{"formula": "(0001) face of wurtzite-structure ZnO after hydroxylation, carrying 5.6 OH bridges per nm²", "case": "surface Zn atom (bonded to 3 O, and to N of the adsorbate; 1.6 Å below the adsorbate-free surface's top heavy atom) beside intact adsorbed aniline, surface coverage 0.92 nm⁻²", "xc": "PBEsol ΔSCF on r²SCAN+rVV10 geometries", "remark": "the slab has an unscreened polarization field; the slab's own field lowers the top's lines by roughly 0.2 eV against the substrate's; its calibration, in a metal, may not carry over; a bond of the surface opens", "binding energy Eb of the zinc 2p3/2 level with respect to the vacuum level of the surface without adsorbates (calibrated to one measured line) [eV]": 1024.25}
{"formula": "clean amorphous InGaZnO₄", "case": "surface Zn atom (bonded to 3 O, and to N of the adsorbate; 1.6 Å below the adsorbate-free surface's top heavy atom) beside reacted SiH3(NMe2) (split into C2H8NSi (on O and Zn) and H (on Ga)), surface coverage 0.86 nm⁻²", "xc": "HSE06 ΔSCF on r²SCAN+rVV10 geometries", "remark": "its lab check passed, but had no case like this; one small patch, and a learned potential made the glass; its calibration, in a metal, may not carry over; other products may be lower", "binding energy Eb of the zinc 2p3/2 level with respect to the vacuum level of the surface without adsorbates (calibrated to one measured line) [eV]": 1027.41}